First-principles data

Task: estimate the hybrid DFT (HSE06) result for K₂LuTe₂Cl in P6₃/mmc.
Answer: calculated lowest direct bandgap 3.01 eV